Simulation summary

A surface Si atom (bonded to 4 O, and to C of the adsorbate; 2.9 Å below the adsorbate-free surface's top heavy atom) beside intact adsorbed 1,3-dimethylimidazol-2-ylidene on amorphous SiO2 surface at a coverage of 4.1 F atoms per nm² (coverage 0.69 per nm²) was studied in r2SCAN ΔSCF on r2SCAN+rVV10 geometries (remark: its lab check passed, but had no case like this; one small patch, and a learned potential made the glass; the surface is metastable, as it has a lower form), where its Si 2p3/2 BE (vs. E_vac of the adsorbate-free surface, one-point calibration to experiment) equals 108.92 eV, its E_B(Si 2p3/2) − E_B(substrate Si 2p3/2) equals -0.59 eV, its Si 2p3/2 initial-state shift vs. the substrate line equals -0.19 eV and its Si 2p3/2 final-state shift vs. the substrate line equals -0.40 eV.

gold (111) surface, bare before adsorption, with 6.9 × 10¹⁴ Cl atoms/cm² adsorbed (0.87 nm² cell) was studied in r2SCAN+rVV10 (remark: a rebuilt layer, which a real surface needn't reach; this method missed its lab check on level shifts), where its electron work function equals 6.18 eV and its modification-induced work function change, ΔΦ equals 0.91 eV.